## clean W(110), reaction C4H9S* → C4H9* + S* at a full inhibitor layer of butanethiol (bound by BuSH → C4H9S* + ½ H2; 6.1 per nm²), 1.48 nm² cell
transition-state theory on optB88-vdW//r²SCAN+rVV10 results
remark: r2SCAN+rVV10 missed its lab check on layers' densities and losses; the loss may only thin the layer; the product can fall back, so it assumes a further step that takes 1 s; the products may lie far above their lowest places; with estimated vibrations
log₁₀ of the net reaction rate per surface site (s⁻¹) at 150 °C, side reactions ignored: 3.3
log₁₀ of the net reaction rate per surface site (s⁻¹) at 250 °C, side reactions ignored: 2.6
log₁₀ of the net reaction rate per surface site (s⁻¹) at 350 °C, side reactions ignored: 2.1
log₁₀ of the net reaction rate per surface site (s⁻¹) at 450 °C, side reactions ignored: 1.7